With DFT-PBEsol, we obtain for NiPt2Zr3 (P2_1/m) a volume of 17.9 Å³/atom.
With PET-OMAD-S (machine-learned potential), we obtain for La2OsRhSi4 (Amm2) (+2% uniaxial strain along [100]) an energy relative to the unstrained cell of 3.598 meV/atom and a uniaxial stress, positive in tension of 3.093 GPa.
With DFT (r2SCAN), we obtain for AlGa2ScN4 (Pm) (at 2 gigapascals) a mean electron effective mass of 0.29 m_e.
With DFT-PBEsol, we obtain for K2GeBr6 (I4/m) a formation energy of -1.24 eV/atom.
Calculations on Cd2K2STeSe (Cm) (+1.5% equibiaxial strain in (001)) with TASK yield a theoretical band gap of 2.86 eV.
With GW (G₀W₀@HSE06), we obtain for In2MgSe2Te2 (C2) (-2.4% equibiaxial strain in (001)) a theoretical band gap of 2.24 eV.
With DFT (r2SCAN), we obtain for Al2Ga3P2Sb3 (I-4m2) (+1.5% shear, axes [110] and [001]) an energy relative to the unstrained cell of 0.866 meV/atom and a shear stress of 0.736 GPa.
With DFT (LDA), we obtain for Ru3Ir2Co2 (R-3m) a net magnetic moment of 0.38 μB/atom.